First-principles data

With DFT-r2SCAN, we obtain for C impurity in the Σ5 (001) twist GB of fcc Ir (most energetically favourable site, 1 impurity atom per 0.74 nm²) a QTAIM charge of the C solute of -0.52 e and a Voronoi volume of the C solute of 11.1 Å³.
With LAK on r²SCAN geometries, we obtain for a Ga atom (bonded to 4 O at 1.85 to 1.92 Å) in non-crystalline Ga-Zn oxide of metal composition Ga:Zn = 5:1 (no defects, quench #8) (remark: such values missed their lab check; a learned potential made the glass) a ⁷¹Ga quadrupolar coupling constant C_Q of 9.9 MHz.
With ωB97M(2) with measured sublimation enthalpies and rev-vdW-DF2's formation energy of the solid, we obtain for the reaction Ni(EtCp)2(g) + 2 SiH3N(CH3)2(g) → NiSi2(s) + 2 cyclo[C(CHCH3)CHCHCHCH](g) + 2 HN(CH3)2(g) + 3 H2(g) (remark: the same calculation in ωB97M-V missed its lab check) a reaction enthalpy ΔH at T = 298 K of 1.75 eV.
With PW6B95-D3(BJ)//ωB97X-D3(BJ), we obtain for the reactant complex of the gas-phase ligand exchange SnCl2 + In(CH3)3 → Sn(CH3)Cl + In(CH3)2Cl (singlet) (remark: not checked against measurements) a relative enthalpy at 298 K (vs. separated reactants) of -16.0 kJ/mol.
With r²SCAN+rVV10//rev-vdW-DF2, we obtain for the reaction SiH2Cl2* → SiH2Cl* + Cl* on Ru/Si-terminated CsCl-type RuSi(110) precovered with 3.1 PF3 per nm² (0.97 nm² cell) (remark: the same calculation in rev-vdW-DF2 missed its lab check on clean surfaces' barriers; it may split as it lands; the barrier may be too high, as the path starts above the reactants' lowest state) a transition-state energy relative to the adsorbed reactant of 0.79 eV.
Calculations on an O atom (bonded to 3 In; 3.86 Å from the defect) at an O vacancy (charge +2; the missing O was bonded to 2 In and 2 Zn; nearest metals Zn at 2.1 Å, In at 2.2 Å, In at 2.4 Å, Zn at 3.1 Å and In at 3.8 Å) in amorphous oxide with a metal composition of In:Ga:Zn = 3:1:1 with DFT-r2SCAN (remark: such values missed their lab check; a learned potential made the glass) yield a C_Q(¹⁷O) of 3.86 MHz and an electric field gradient asymmetry parameter of 0.38.
With r²SCAN+rVV10, we obtain for a bilayer of H-WSeTe (Se-W-Te from the bottom) on H-WSeTe (Te-W-Se from the bottom) sliding from AbA BaB to AbA CbC stacking (stacking listed bottom to top, anions in uppercase) (remark: not checked against measurements) an in-plane lattice constant held at the single-layer value of 3.419 Å, a magnitude of the electrostatic potential step across a lone H-WSeTe layer on this lattice of 0.748 V, an interlayer binding energy for AbA BaB stacking of 21.79 meV Å⁻², a barrier height ΔE for sliding out of the AbA BaB registry of 22.76 meV per unit cell, a sliding barrier per area (initial stacking AbA BaB) of 2.248 meV Å⁻² and a barrier to interlayer slip out of AbA CbC stacking of 8.14 meV per unit cell.
With DD-PBE0 on HSE06 geometries, we obtain for a scandium–silicon defect pair (Sc_Hf–Si_Hf) in ferroelectric orthorhombic hafnium oxide (charge -2, spin 1/2, about C1 symmetry, nucleus: Hf with 7 O at 2.09 to 2.23 Å, 3.32 Å from the atom with the most spin) (remark: the electron may be partly the host's own; the isotropic part lacks core polarization) an isotropic component of the ¹⁷⁷Hf hyperfine tensor of 7.92 MHz and a ¹⁷⁷Hf anisotropic hyperfine parameter b (A∥ = a + 2b) of 0.62 MHz.
Calculations on a Zn atom (bonded to 3 O; to 4 O without the defect; 1.97 Å from the defect) at an O vacancy holding one H (charge -1; as H on metal; the missing O was bonded to 1 Ga and 3 Zn; nearest metals Zn at 1.5 Å, Ga at 1.7 Å, Zn at 2.0 Å, Zn at 2.3 Å and Ga at 3.5 Å) in amorphous oxide with a metal composition of In:Ga:Zn = 1:3:6 with DFT-r2SCAN (remark: not checked against measurements; a learned potential made the glass; metals trap two of the electrons, and in HSE06 such forms are almost never as stable as charge +1; without the cell's charged background, about 0.2 eV higher per unit of positive charge; with the core hole its sign may differ) yield an initial-state Zn 1s core-level binding energy shift relative to the Zn average in the defect-free film of 0.51 eV and a defect-induced initial-state shift in the Zn 1s binding energy of the same atom of 0.26 eV.
Calculations on a C atom (in C4H13N2OTi; bonded to 3 H and N; C-N 1.44 Å; one of 2 alike) of the adsorbed product of the step O-Ti(NMe2)3* + H2O → O-Ti(NMe2)2(OH)* + HNMe2 (earlier: Ti(NMe2)4 binds at O-H and loses NMe2 as HNMe2) on amorphous Ta2O5 with 4.7 OH groups/nm² (surface concentration Γ = 0.79 nm⁻²) with HSE06 ΔSCF on r²SCAN+rVV10 geometries (remark: its lab check passed, but had no case like this; one small patch, and a learned potential made the glass; the surface is metastable, as it has a lower form; the product may have lower forms) yield an EB(C 1s) (adsorbate-free surface E_vac = 0, calibrated to one experimental line) of 290.61 eV.
With DFT-HSE06, we obtain for a threefold As with two Ga and one As neighbour, carrying a dangling bond, near the interface of Al2O3 on As-terminated GaAs(001) (1.6 Å into the GaAs from interface 2, the lower As-terminated (001) face of GaAs against Al2O3, total charge 0, reaction: As• + NH3 → As-NH2 + H) (remark: one path at one site in one model; the released atom ends up bonded, not free; an end point may not be fully relaxed; more than one step, with one saddle converged; the path dips below its start; the reactants have a lower arrangement; not checked against measurements) a ΔE‡ (forward) of 0.52 eV.
With r²SCAN+rVV10, we obtain for the reaction Si3H8(g) + H* → Si2H5* + SiH4(g) (exchange with a surface group; the molecule's Si atom gives one of its own H atoms to the leaving group, and takes the surface's) at a surface Ge atom on H-covered Ge(001)-2×1 (2.56 nm² cell) a lower bound on the size of the imaginary frequency along the reaction coordinate at the TS of 124 cm⁻¹.
With DD-r²SCAN, we obtain for a sulfur–oxygen defect pair (S_Si–O_i) in silicon-I (μ_tot(q = +2) = 0 μB, μ_tot(q = +1) = 1 μB) a ΔQ (+2/+1) of 2.48 amu^½ Å and a largest shift in atomic position between the relaxed +2 and +1 charge states of 0.25 Å.
With r²SCAN on HSE06 geometries, we obtain for Zr on Al's site in wurtzite AlN (P63mc) (charge -1, spin 1, about C3v symmetry, nucleus: Al with 4 N at 1.83 to 1.90 Å, 3.2 Å from the atom with the most spin, mean of 6 alike) (remark: the isotropic part lacks core polarization) an isotropic ²⁷Al HFCC of 12.4 MHz and a ²⁷Al dipolar hyperfine coupling b (A∥ = a_iso + 2b) of 0.66 MHz.
Calculations on a gadolinium atom occupying an arsenic lattice site in α-arsenic telluride (C2/m) (Wyckoff letter i, multiplicity 4, bonded to 3 Te, mean bond length 2.67 Å) with r²SCAN+rVV10 yield a gadolinium Bader net charge at a total defect charge of 0 of 1.66 e.
Calculations on CH3CH2I adsorbed on Ru(0001) precovered with 4.9 C2H5 per nm² (1.02 nm² cell) with rev-vdW-DF2 (remark: the layer has a lower arrangement that the search missed; the search may have missed a lower arrangement of the layer) yield a smallest bond length between I of the adsorbate and Ru of the surface of 2.77 Å, a largest C-H bond length inside the adsorbate of 1.10 Å, a d_C–C of the adsorbed species of 1.51 Å and an adsorbate C–I bond length of 2.35 Å.
Calculations on the ligand transfer F* + Si(CH3)3(NMe2) → NMe2* + SiF(CH3)3, which hands NMe2 to a top Zn atom (originally bonded to 5 F) on (110)-oriented ZnF2 surface (1.65 nm² slab cell) with rev-vdW-DF2//r²SCAN+rVV10 (remark: r2SCAN+rVV10 missed its lab check on barriers; a lower path may exist) yield an intrinsic activation energy (relative to the adsorbed reactant) of 1.42 eV, an energy of the transition state relative to the isolated reactants of 0.04 eV, a reverse barrier height referenced to the adsorbed products of 0.36 eV and an effective activation energy Ea,eff (largest uphill climb from any state to a later one, desorption included) of 1.43 eV.
Calculations on Li-Si codoped zincblende AlN with 4.17% and 8.33% of the cations replaced, respectively (cell and ions relaxed to zero stress, single Al42Si4Li2N48 SQS cell) with r²SCAN+rVV10 yield a volume per cation of 20.64 Å³.
With DFT-HSE06, we obtain for a gallium–vacancy defect pair (Ga_As–v_As) in cubic gallium arsenide (overall spin moment 1 μB when the defect charge is 0, 0 μB when it is -1, metastable arrangement when it is -1) (remark: such energies were too low in their lab check) a vertical optical emission energy, conduction band to defect, charge 0 before capture of 0.54 eV, a Franck-Condon photoionization energy for electron release from charge -1 of 0.97 eV, an Eem for hole capture at q = -1 (vertical, if radiative) of 0.38 eV and an E_abs for hole photoemission to the valence band from q = 0 (vertical) of 0.81 eV.
With DFT-PBEsol, we obtain for P substituting for Cu at the metastable form of the coincidence interface of Al-terminated θ-CuAl2(001) with N-terminated WC-type TaN(0001) (one solute atom per 1.08 nm², matched at 3:15 surface cells, rotated by 15°, TaN strained by 0.1% and -3.7%) (remark: the same calculation in r2SCAN missed its lab check; an idealized interface, with no sites tried inside the TaN; the clean interface may be only metastable; a lower structure may exist; the fracture surfaces are metastable; a lower, rearranged form isn't counted; may depend strongly on the coverage; the conductor would break within itself first) a Δ(2γ_int) per solute atom in the Rice-Wang model, solute on the CuAl2 fracture surface (negative = embrittling) of -0.48 eV.
Calculations on MoO2F2(a) → MoO2F(a) + F(a) on the Mo(110) surface with a preadsorbed oxygen density of 10.7 atoms/nm² (slab cell with a surface area of 1.12 nm²) with rev-vdW-DF2 (remark: this method missed its lab check on clean surfaces' barriers; the layer has a lower arrangement that the search missed; the layer rearranges into a higher form than its reference, and a lower one may exist) yield an ETS − E(gas-phase reactant) of -2.30 eV and a change in apparent activation energy relative to the clean surface, both measured from the gas phase of 1.30 eV.
With r²SCAN+rVV10, we obtain for a shorted capacitor of wurtzite AlN (0001) between Pt(111) electrodes (8 cation planes thick, fcc Pt strained to fit the film, abrupt single-domain model, with 1/3 H added for each outermost cation at its top interface, polarized toward the top interface, at the interface that the polarization points away from) (remark: not checked against measurements; an electrode reconstructed) a film–electrode spacing, measured from the outermost cations to the first electrode plane of 2.64 Å, a rumpling of the electrode's first atomic plane of 0.33 Å, a QTAIM charge per unit area on the closer half of the electrode of 1.26 e/nm², a mean Bader charge on the outermost nitrogen atoms of the film of -1.94 e and a maximum protrusion of film nitrogen beyond the film's outermost cations of 0.53 Å.
Calculations on C on O's site next to interstitial H in monoclinic ZrO2 (P21/c) (charge +3, on the O site with 3 Zr at 2.05 to 2.16 Å) with DFT-r2SCAN yield a Bader charge of one Zr atom 2.7 Å from the defect center of 2.61 e, a Bader charge of one Zr atom 2.9 Å from the defect center of 2.67 e, a Bader charge of one O atom 3.0 Å from the defect center of -1.37 e, a Bader charge of one Zr atom 3.0 Å from the defect center of 2.63 e, a Bader charge of one O atom 3.1 Å from the defect center of -1.32 e and a ⟨q_Bader⟩ over 2 O atoms at 3.3 Å from the defect centre of -1.35 e.
With r²SCAN+rVV10, we obtain for Ta(NMe2)5 adsorbed on fluorinated β-Ga2O3(010), with 2.9 terminal F and 8.7 bridging F per nm² (coverage 0.73 per nm², intact) (remark: not checked against measurements; partly dissociated, with a bond stretched by over 18%; the surface is metastable, as it has a lower form; a bond of the surface opens) an Ead (negative values indicate attraction to the surface) of -2.99 eV.